Simulation summary

r2SCAN gives ReS2Se2Ta [P-6m2, no. 187] (remark: doubtful: it includes the strain energy of another functional's geometry) a formation enthalpy of -0.61 eV/atom.
LDA+U predicts that hafnium germanate (HfGeO4) [C2/m, no. 12] has a m_e* of 0.48 m0.
PBEsol predicts that a freestanding sheet of GaGeSbTe4 (ε_biax = +2.4% in plane) (remark: doubtful) has an IP of 4.56 eV.
PET-OMAD-S (machine-learned potential) gives CGe3 [P-4m2, no. 115] a volume per atom of 16.8 Å³/atom.
PBE+D3(BJ) predicts that MoS3SeW [Cm, no. 8] (ε_biax = -2% in the (100) plane) has a volume per atom of 17.3 Å³/atom.
PBE+D3 predicts that In3GaSe3S [P3m1] (-3% biaxial strain in the (0001) plane) has a hole effective mass (harmonic mean over directions) of 0.279 m0.
PBE+D3(BJ) predicts that BiSbSe2Te [R3m, no. 160] (+1% [1-100] uniaxial strain) has a volume per atom of 28.9 Å³/atom.
r2SCAN+rVV10 predicts that CdS2Zn [Ima2, no. 46] (-4.5% equibiaxial strain in (100), other strain components zero) has a hole effective mass (harmonic mean over directions) of 0.434 m0.
PBEsol gives bismuth oxyfluoride (BiOF) [R-3m, no. 166] (ε_biax = -3.6% in the (0001) plane) a (0001) out-of-plane strain of 4.274 %.
PBEsol predicts that AuCoNi2Si4 [Pm, no. 6] (ε_biax = -1% in the (001) plane) has a lattice parameter a of 5.185 angstrom, a b lattice parameter of 3.403 angstrom, a c of 5.753 angstrom, a calculated density of 7.944 g/cc, a mean nearest-neighbour distance of 2.288 angstrom and a shortest Au–X distance (X in the first shell) of 2.397 angstrom.
PBE predicts that bismuth-I has a lattice parameter a of 4.591 angstrom, a c of 12.10 angstrom, a calculated density of 9.431 g/cc and a mean nearest-neighbour distance of 3.111 angstrom. Experimentally, it has a = 4.546, c = 11.862 Å (α, 298 K, hexagonal cell, average of several determinations) and a density of 9747 kg/m³ (293 K).
PBE predicts that Cd5Ni5Sr2 [P-6m2, no. 187] has a calculated band gap E_g of 0.00 eV.